Simulation summary

We ran r2SCAN+rVV10 on a V_Zn× center in CdZn3Se4 (P-4m2) (Wyckoff position 2f at (0.5, 0.5, 0.26), in the Zn-rich limit) and found that its E_form is 3.67 eV.
When Al on Sn's site in Lu2Sn2O7 (Fd-3m) is calculated with r2SCAN with HSE06 band edges (remark: further charges may be stable), the PL band width W(300 K) for electron capture by the 0 state is 0.68 eV.
When the (110) surface of Sc2Rh5GaB2 (P4/mbm) (ending in ScRh2 over B) is calculated with r2SCAN, the work function Φ is 4.32 eV.
When a V_Te× center in SrAgTeF (P4/nmm) (under tellurium-rich conditions) is calculated with r2SCAN, the defect formation energy without geometry optimisation is 3.05 eV and the change in total magnetization is 0.0 μ_B.
We ran r2SCAN with HSE06 band edges on a Ni_Al center in rhombohedral aluminum carbide (6c site (0, 0, 0.29), most favorable growth conditions for this defect) and found that its defect formation energy E^f for a mid-gap Fermi level is 3.10 eV.
When a (0001) slab of Sc3Mg3Rh2 (P-62m) (Mg3Rh2 termination above 3 Sc) is calculated with r2SCAN, the work function Φ is 3.77 eV.
When a Ba_Rb center in Rb2PbO3 (Pnma) (at the chemical potential limit most favorable to the defect) is calculated with r2SCAN with HSE06 band edges (remark: further charges may be stable), the defect formation energy E^f for a mid-gap Fermi level is -0.24 eV.
We ran r2SCAN+rVV10 on HgCd3Te4 (P-43m) and found that its energy above the convex hull is 4 meV atom⁻¹, its cohesive energy (E_coh) is 2.27 eV/atom, its ρ is 6.28 g cm⁻³ and its formation energy per atom including spin-orbit coupling is -0.422 eV/atom.
When a Pb_Bi center in Ba2BiSbO6 (R-3) is calculated with HSE06, the trap level E_t − E_v (+/-) is 0.92 eV and the trap depth E_c − E_t (+/-) is 1.95 eV.
We ran r2SCAN on a (21-30) slab of 4H-zinc sulfide (ZnS termination above Zn2S2) and found that its computed surface band gap is 2.74 eV.
When a dilute B_Se center in 3R-niobium diselenide is calculated with r2SCAN+rVV10 (remark: with a chemical potential of -0.71 eV for the replaced atom), the dissolution energy from the elemental solute is 2.45 eV.
We ran r2SCAN+U on a random alloy of LaTi0.875Ga0.125O3 (Pnma) and found that its average Ti–O bond length is 2.05 angstrom and its average Ga–O bond length is 2.00 angstrom.
We ran r2SCAN+rVV10 with HSE06 band edges on a V_Te center in Bi2TeS2 (R3m) (at the chemical potential limit most favorable to the defect) (remark: further charges may be stable) and found that its E_form at the VBM (q = +2) is -0.49 eV, its E_form at the VBM (q = +1) is 0.43 eV and its E_form at the VBM (q = 0) is 1.02 eV.
We ran HSE06 on the (110) surface of InTeCl (P21/c) (ending in Cl over TeCl, from the bulk band edges) and found that its E_vac − E_CBM is 4.46 eV.
We ran r2SCAN on a V_P× center in chalcopyrite-type CuPN2 (under phosphorus-rich conditions) and found that its E_form is 5.52 eV.
We ran r2SCAN+U on a (11-20) slab of La2MgVO6 (R-3) (O termination above O and O) and found that its local magnetic moment of the topmost V atoms is 0.73 μ_B.
When an O_i center in β-magnesium pyrovanadate is calculated with r2SCAN with HSE06 band edges, the E_ZPL (hole capture, initial charge -2) is 2.68 eV, the lattice relaxation energy for hole capture by the -2 charge state is 1.25 eV, the mean phonon energy E_ph for capture of a hole by the -2 charge state is 38 meV, the lower bound to the Huang-Rhys S factor for hole capture at a centre in charge state -2 is 32.6, the classical hole capture barrier (q = -2) is 0.41 eV and the photoluminescence peak energy for radiative recombination of a valence-band hole with the defect in charge state -2 is 1.43 eV.
We ran r2SCAN on Hf2GaC (P63/mmc) and found that its Fermi-level density of states g(E_F) in the presence of SOC is 0.25 per eV per atom.
When a N_C center in 3C-silicon carbide is calculated with r2SCAN with HSE06 band edges (remark: further charges may be stable), the trap depth E_c − E_t (+/0) is 0.04 eV. In experiments on SiC (3C, F-43m), the defect level below the conduction band is 54 meV, or 0.054 eV (for N, donor, k site).
When N on Se's site in Sn2P2Se6 (P21/c) (site 4e at 0.29 0.7 0.96) is calculated with r2SCAN+rVV10 with HSE06 band edges (remark: further charges may be stable), the trap level E_t − E_v (0/-) is 0.15 eV and the trap depth E_c − E_t (0/-) is 1.56 eV.
We ran HSE06 on O vacancy in Ba3W2O9 (R-3m) (site 18h at 0.16 0.84 0.56) (remark: further charges may be stable; By its imaginary polar vibration the perfect crystal would distort at 0 K, and these numbers are for the undistorted form) and found that its trap level E_t − E_v (2+/+) is 3.68 eV, its trap depth E_c − E_t (2+/+) is 0.45 eV, its trap level E_t − E_v (+/0) is 3.84 eV and its trap depth E_c − E_t (+/0) is 0.28 eV.
When Sb on Te's site in Na4MgTeO6 (C2) (in the growth that favours it most) is calculated with r2SCAN with HSE06 band edges (remark: further charges may be stable), the defect formation energy E^f for a mid-gap Fermi level is 0.32 eV.
We ran r2SCAN+U on a (210) slab of RbBaMnO4 (Pnma) (O termination above O) and found that its E_surf is 0.49 J/m².
We ran r2SCAN with HSE06 band edges on a Ta_Sc center in wolframite-type scandium tantalate (at the chemical potential limit most favorable to the defect) and found that its E_form at the VBM (q = +2) is -8.18 eV, its E_form at the VBM (q = +1) is -3.62 eV, its E_form at the VBM (q = 0) is 1.30 eV, its E_form at the VBM (q = -1) is 6.61 eV and its E_form at the VBM (q = -2) is 12.07 eV.